Calculated properties

## CaRhCoP2 in #119, at p = 8 GPa
GGA-PBEsol results
magnetic moment: 0.00 μB/atom

## LiVBr4 in #10, magnetic ordering: 120° spiral
DFT-LDA results
magnetic moment: 0.00 μB/atom

## OsRuFe2P4 in #6
DFT-LDA results
magnetic moment: 0.03 μB/atom

## RuFe2ZnC in #123, +1.2% [001] uniaxial strain
PBEsol+SOC results
magnetic moment: 0.77 μB/atom

## GdGa2 in #191, +3% [1-100] uniaxial strain
r²SCAN results
magnetic moment: 2.43 μB/atom

## TiVPt2Se8 in #10
r2SCAN+rVV10 results
magnetic moment: 0.10 μB/atom

## TiVNi2Si4 in P4/mmm, P4/mmm order with 33% unlike pairs
r²SCAN results
magnetic moment: 0.14 μB/atom

## NiTiO3 in #148, R-3-ordered, unlike-pair fraction 62%
mTASK results
remark: not the ground state
magnetic moment: 0.40 μB/atom

## PuSi2 in I41/amd
r²SCAN results
remark: not the ground state; doubtful: the cell isn't fully relaxed
magnetic moment: 1.83 μB/atom

## BiNiO3 in #160
optB88-vdW results
magnetic moment: 0.05 μB/atom

## Ru3CoAgAl4 in #42, (001) in-plane biaxial strain of +2.4%
GGA-PBEsol results
magnetic moment: 0.24 μB/atom

## Pd6NiBi in #123, +2% [001] uniaxial strain
DFT-LDA results
magnetic moment: 0.13 μB/atom